Calculated properties

| crystal | case | theory | remark | result |
|---|---|---|---|---|
| bare W(110) slab | reaction [C4H9S]* + HfCp(NMe2)3 → NMe2* + [C4H9S]Hf(C5H5)(NMe2)2 (HfCp(NMe2)3 = (cyclopentadienyl)tris(dimethylamido)hafnium) at a full inhibitor layer of butanethiol (bound by BuSH → C4H9S* + ½ H2; 6.1 per nm²), less one molecule per cell,, 1.48 nm² surface unit cell | r2SCAN+rVV10 | not checked against measurements; from a constrained structure, not a true saddle; the reference layer relaxed to a lower form | transition-state level, with the zero of energy at the separated reactants 6.89 eV; surface reaction barrier starting from the adsorbed state 7.54 eV |
| amorphous HfO2 with 6.7 OH per nm² | reaction Hf(NMe2)4 → HfC8H24N4(H)* (in which the surface's O-H bond parts, with what it took from the surface in brackets; Hf(NMe2)4 = tetrakis(dimethylamido)hafnium) at a full inhibitor layer of p-toluidine (bound by toluidine + OH* → C7H8N* + H2O; 4.2 per nm²), 1.19 nm² cell, gas at 10 Pa | transition-state theory on rev-vdW-DF2//r2SCAN+rVV10 | not checked against measurements; a higher saddle may lie on the way; a product has no bond to the surface, and might desorb; one patch of a glass that a learned potential made; other bonds change too; the product can fall back, so it assumes a further step that takes 1 s; with estimated vibrations | log10 of the net rate per site in s⁻¹ at 150 °C, for this reaction in the absence of competing ones -36.8; log10 of the net rate per site in s⁻¹ at 250 °C, for this reaction in the absence of competing ones -30.8; log10 of the net rate per site in s⁻¹ at 350 °C, for this reaction in the absence of competing ones -27.4 |
| amorphous SiO2 with 4.1 OH per nm² | HfCl4 adsorbed on a full inhibitor layer of (dimethylamino)dimethyl(3,3,3-trifluoropropyl)silane (bound by SiMe2(C2H4CF3)(NMe2) + H* → SiC5H10F3* + C2H7N; 2.1 per nm²), less one molecule per cell,, 1.45 nm² cell, gas at 10 Pa | transition-state theory on r2SCAN+rVV10 | not checked against measurements; one patch of a glass that a learned potential made; the slab has a lower form; with estimated vibrations | log10 of the equilibrium fractional coverage of the molecular (non-dissociated) precursor state at 250 °C, ignoring its reactions -4.7 |
| bare TiN(100) slab | reaction [C2H5S]* + Ru(tmm)(CO)3 → [C2H5S]Ru(tmm)(CO)2* + CO (Ru(tmm)(CO)3 = tricarbonyl(trimethylenemethane)ruthenium) at a full inhibitor layer of diethyl disulfide (bound by Et2S2 → 2 C2H5S*; 2.8 per nm²), less one molecule per cell,, at a gas pressure of 10 Pa, in a 1.78 nm² simulation cell | transition-state theory on optB88-vdW//r2SCAN+rVV10 | not checked against measurements; a higher saddle may lie on the way; from a constrained structure, not a true saddle; other bonds change too; with estimated vibrations | log10 of the net rate per site in s⁻¹ at 150 °C, for this reaction in the absence of competing ones -20.5; log10 of the net rate per site in s⁻¹ at 250 °C, for this reaction in the absence of competing ones -16.7; log10 of the net rate per site in s⁻¹ at 350 °C, for this reaction in the absence of competing ones -14.1 |